IrMg8 in I4/mmm by r2SCAN → shortest Mg–Ir bond length 2.83 Å, NN Mg–Mg separation 2.87 Å
Pu2I5 in C2/c by r2SCAN+U → shortest Pu–I bond length 3.18 Å
Zr2Zn16Ga in R3m by r2SCAN → NN Zn–Zn separation 2.45 Å, shortest Zn–Ga bond length 2.55 Å, shortest Zr–Ga bond length 2.94 Å, shortest Zr–Zn bond length 2.99 Å
C14H8Br2 in P21 by r2SCAN+rVV10 → shortest C–H bond length 1.08 Å, NN C–C separation 1.36 Å, shortest C–Br bond length 1.90 Å
ordered Cs1.5K0.5AuSb in Pm by r2SCAN+rVV10 → shortest Au–Sb bond length 2.65 Å, shortest K–Au bond length 3.55 Å, shortest Cs–Au bond length 3.66 Å
Ga6Cu5 in Immm by r2SCAN → shortest Cu–Ga bond length 2.52 Å
PdCu2Cl4 in I4/m by r2SCAN → shortest Cu–Cl bond length 2.31 Å, shortest Pd–Cl bond length 2.35 Å
LiInZrSe3 in Cmcm by r2SCAN → shortest Li–Se bond length 2.48 Å, shortest Zr–Se bond length 2.70 Å, shortest In–Se bond length 3.01 Å
Mg2ScLa5 in I4/mmm by r2SCAN → NN La–La separation 3.49 Å, shortest La–Mg bond length 3.49 Å, shortest La–Sc bond length 3.49 Å
Au8Si in I4/mmm by r2SCAN → NN Au–Au separation 2.85 Å, shortest Au–Si bond length 2.86 Å
AgK2CsS2 in Pnnm by r2SCAN+rVV10 → shortest Ag–S bond length 2.34 Å, shortest K–S bond length 3.08 Å, shortest Cs–S bond length 3.62 Å
Ga2Pt2YBa in P-3m1 by r2SCAN → shortest Pt–Ga bond length 2.57 Å, shortest Y–Pt bond length 3.02 Å, shortest Ba–Ga bond length 3.53 Å
Sn2Rb6S7 in P212121 by r2SCAN+rVV10 → shortest Sn–S bond length 2.35 Å, shortest Rb–S bond length 3.19 Å
C7H4Cl4FGaO in P21/m by r2SCAN+rVV10 → shortest H–C bond length 1.08 Å, shortest C–O bond length 1.24 Å, shortest C–F bond length 1.33 Å, NN C–C separation 1.38 Å, shortest C–Cl bond length 1.73 Å, shortest Ga–O bond length 1.96 Å
Ga3Zn4RhSr2 in P-4m2 by r2SCAN → shortest Rh–Zn bond length 2.54 Å, shortest Zn–Ga bond length 2.54 Å, shortest Sr–Zn bond length 3.29 Å
CuRb4CsP2 in P63/mmc by r2SCAN+rVV10 → shortest Cu–P bond length 2.22 Å, shortest Rb–P bond length 3.34 Å, shortest Cs–Cu bond length 3.41 Å
Ga3PdZr3 in C2/m by r2SCAN → NN Ga–Ga separation 2.45 Å, shortest Pd–Ga bond length 2.45 Å, shortest Zr–Ga bond length 2.80 Å
Sn2CeBaS6 in Pmc21 by r2SCAN → shortest Sn–S bond length 2.44 Å, shortest Ce–S bond length 2.87 Å, shortest Ba–S bond length 3.14 Å
Ti4GeC2S in P-6m2 by r2SCAN → shortest Ti–C bond length 2.13 Å, shortest Ti–S bond length 2.49 Å, shortest Ti–Ge bond length 2.75 Å
PtPdLa2Si4 in Amm2 by r2SCAN → shortest Pd–Si bond length 2.44 Å, shortest Pt–Si bond length 2.44 Å, NN Si–Si separation 2.46 Å, shortest La–Si bond length 3.23 Å
PtEuH6 in R-3m by r2SCAN → shortest Pt–H bond length 1.63 Å, shortest Eu–H bond length 2.63 Å
La7Ru4C9 in C2/m by r2SCAN → NN C–C separation 1.32 Å, shortest Ru–C bond length 1.91 Å, shortest La–C bond length 2.64 Å
ScNbSb in Pnma by r2SCAN → NN Nb–Nb separation 2.80 Å, shortest Nb–Sb bond length 2.80 Å, shortest Sc–Sb bond length 2.94 Å
Sc4SiSe3 in P2/c by r2SCAN → shortest Sc–Si bond length 2.61 Å, shortest Sc–Se bond length 2.72 Å
Mg2Ag3Ga in Cmmm by r2SCAN → shortest Mg–Ag bond length 2.81 Å, shortest Ag–Ga bond length 2.83 Å
Zn(NH3)2Cl2 in Ima2 by r2SCAN+rVV10 → shortest N–H bond length 1.02 Å, shortest Zn–N bond length 2.00 Å, shortest Zn–Cl bond length 2.25 Å
Cu2La2O5 in Ima2 by r2SCAN → shortest Cu–O bond length 1.87 Å, shortest La–O bond length 2.36 Å
Zn2Au4MgCa in R-3m by r2SCAN → shortest Mg–Au bond length 2.64 Å, shortest Au–Zn bond length 2.68 Å, shortest Ca–Au bond length 3.06 Å
defect stannite zinc thiogallate by r2SCAN → shortest Ga–S bond length 2.29 Å, shortest Zn–S bond length 2.33 Å
ZnTl2LiCl5 in Cmc21 by r2SCAN+rVV10 → shortest Zn–Cl bond length 2.23 Å, shortest Li–Cl bond length 2.38 Å, shortest Tl–Cl bond length 3.02 Å
UTm3K3S8 in R-3m by r2SCAN+rVV10 → shortest Tm–S bond length 2.70 Å, shortest U–S bond length 2.72 Å, shortest K–S bond length 3.17 Å
AlCuCa2 in Amm2 by r2SCAN → shortest Cu–Al bond length 2.42 Å, shortest Ca–Al bond length 3.11 Å, shortest Ca–Cu bond length 3.14 Å